Computed values

crystal  space group  system  theory  result
W₇ReC₈  P-6m2  partner: Ni(001)  r2SCAN  r²SCAN adhesion energy per unit area on nickel (001) 4.81 J m-2
TaWC₂  P-6m2  partner: Ni(001)  r2SCAN  r²SCAN adhesion energy per unit area on nickel (001) 4.08 J m-2; wetting ratio Wad/2γ with Ni(001) (r²SCAN) 0.80; interfacial energy with Ni(001) (r2SCAN) 1.68 J m-2
W₂C  Pbcn  -  r2SCAN  r²SCAN adhesion energy per unit area on nickel (001) 3.71 J m-2; interfacial energy with Ni(001) (r2SCAN) 1.67 J m-2; wetting ratio Wad/2γ with Ni(001) (r²SCAN) 0.72